Computed values

Sr2CuO2Cl (space group No. 166), (10-17) facet by r2SCAN => surface energy 0.6 J/m^2
Co2PtGe4As2 (space group No. 14), (210) facet by r2SCAN => surface energy 1.2 J/m^2